First-principles data

bare Ge(100), with buckled dimers (p(2×2)), surface Ge atom (bonded to 3 Ge, and to C of the adsorbate; 0.4 Å below the adsorbate-free surface's top heavy atom) beside reacted AlMe2Cl (split into CH3AlCl (on Ge) and CH3 (on Ge)), coverage 0.78 per nm²
functional: r2SCAN ΔSCF on r2SCAN+rVV10 geometries
remark: its lab check passed, but had no case like this; a 3p hole stands in for the 3d one; other products may be lower
core-level Ge 3d5/2 binding energy (from the vacuum level of the adsorbate-free surface, calibrated to one measured line): 33.83 eV
core-level Ge 3d5/2 binding-energy shift (relative to the substrate's own line): 0.03 eV
initial-state part of the Ge 3d5/2 shift (relative to the substrate's own line): -0.13 eV
final-state (screening) part of the Ge 3d5/2 shift (relative to the substrate's own line): 0.16 eV

Si0.5Ge0.5(100)-2×1 with 1 ML of H (one on every dimer atom), surface Ge atom (bonded to 2 H and 2 Ge; 0.1 Å above the adsorbate-free surface's top heavy atom) beside intact adsorbed O3, coverage 0.82 per nm²
functional: HSE06 ΔSCF on r2SCAN+rVV10 geometries
remark: one random arrangement of the alloy; a 3p hole stands in for the 3d one; at best metastable, as a reacted form is lower; a bond of the surface opens
core-level Ge 3d5/2 binding energy (from the vacuum level of the adsorbate-free surface, calibrated to one measured line): 34.10 eV
core-level Ge 3d5/2 binding-energy shift (relative to the substrate's own line): 0.41 eV

(101) surface of α-cristobalite SiO2 with a single-silanol density of 4.9 nm⁻², Ge atom (in C6H20GeHfN3O3; bonded to 3 O, and to O of the surface) of the adsorbed product of the step Ge-O-H* + Hf(NMe2)4 → Ge-O-Hf(NMe2)3* + HNMe2 (earlier: GeCl4 binds at O-H and loses Cl as HCl, then H2O replaces the grafted group's Cl with OH, releasing HCl (three times)), coverage 0.61 per nm²
functional: HSE06 ΔSCF on r2SCAN+rVV10 geometries
remark: its lab check passed, but had no case like this; a 3p hole stands in for the 3d one; the product may have lower forms
core-level Ge 3d5/2 binding energy (from the vacuum level of the adsorbate-free surface, calibrated to one measured line): 37.41 eV